Calculated properties

At the HSE06 hybrid DFT level, In₄Te₃Se [P2/c] shows a calculated band gap of 0.00 eV.
At the r2SCAN meta-GGA level, the (123̄2) facet of Mg₃V₂O₈ (magnesium orthovanadate) [R3̄m] (remark: perhaps lowered by a distortion) shows a surface energy per unit area of 1.19 J/m^2.
According to r²SCAN+U, CrSb₂O₆ [C2/c] has a formation enthalpy of -1.86 eV per atom.
At the r2SCAN meta-GGA level, NaLaY6Zr2N10 [P-6m2] shows a formation enthalpy of -1.77 eV per atom.
According to r2SCAN meta-GGA, Cs₂O (caesium oxide) [Pnnm] has a net spin moment of 0.00 μB/atom.
At the DFT-LDA level, MoGeSi [Pnma] shows a compression modulus of 207 GPa.
At the r2SCAN meta-GGA level, BaCaSi₄O₁₀ [P4/ncc] shows a cell volume per atom of 15.2 Å³/atom.
At the r2SCAN meta-GGA level, Ga₄AsP₃ [P4̄3m] shows a cell volume per atom of 20.9 Å³/atom.
At the r²SCAN+rVV10 level, trigonal tellurium [P3₁21] shows a net spin moment of 0.00 μB/atom.
At the r²SCAN+rVV10 level, Ba₃HgTe₂Se₂ [C2/m] shows a density ρ of 5.72 g/cm^3 and an E_coh per atom of 3.92 eV per atom.
According to r2SCAN meta-GGA, interstitial oxygen in niobium tungsten boride Nb₂WB₂ [P4/mbm] has an O–host binding energy for a single guest atom of 0.54 eV, a V(host + one O atom) − V(host) of 6.9 Å3 and a net spin moment change of the simulation cell after inserting one oxygen atom of 0.00 μB.
At the r2SCAN meta-GGA level, La₃Zn₃Ge₂SbO₁₄ [P321] shows a formation enthalpy of -2.44 eV per atom.